DFT results

Within HSE06 hybrid DFT, substitutional Be in diamond cubic silicon (Fd-3m, #227) (charge -1, spin 1/2, about C3v symmetry, nucleus: Si with 4 Si at 2.36 Å, 7.6 Å from the atom with the most spin, mean of 3 alike) (remark: probably depends on the cell's size; the isotropic part lacks core polarization) is found to have an isotropic ²⁹Si hyperfine coupling a of -2.39 MHz and an axial ²⁹Si hyperfine coupling b (A∥ = a + 2b) of -1.44 MHz.

Within HSE06 hybrid DFT, Ti on Si's site next to a vacancy of Si in 4H-SiC (P63mc) (4H polytype, charge -2, spin 1, on the hexagonal site of Si and the quasi-cubic site of Si, about Cs symmetry, nucleus: Si with 4 C at 1.83 to 1.91 Å, 1.83 Å from the atom with the most spin, mean of 2 alike, the 2nd highest in isotropic coupling's size of 3 such) (remark: the isotropic part lacks core polarization) is found to have an isotropic ²⁹Si hyperfine coupling a of 12.9 MHz and an axial ²⁹Si hyperfine coupling b (A∥ = a + 2b) of -0.43 MHz.

Within r²SCAN on HSE06 geometries, an O monovacancy complexed with a Si monovacancy in low quartz (silica) (charge -1, spin 1/2, about C1 symmetry, nucleus: Si with 4 O at 1.60 to 1.62 Å, 6.52 Å from the atom with the most spin) (remark: the isotropic part lacks core polarization) is found to have an isotropic ²⁹Si hyperfine coupling a of -1.94 MHz and an axial ²⁹Si hyperfine coupling b (A∥ = a + 2b) of -0.47 MHz.

Within r²SCAN on HSE06 geometries, a C-for-N substitution complexed with a N monovacancy in beta-silicon nitride (charge +1, spin 1/2, on the N site with 3 Si at a mean 1.74 Å and the N site with 3 Si at a mean 1.74 Å, about C1 symmetry, nucleus: Si with 3 N at 1.73 to 1.75 Å and 1 C at 1.85 Å, 1.85 Å from the atom with the most spin) (remark: this charge is never the stable one; the isotropic part lacks core polarization) is found to have an isotropic ²⁹Si hyperfine coupling a of 35.9 MHz and an axial ²⁹Si hyperfine coupling b (A∥ = a + 2b) of -0.98 MHz.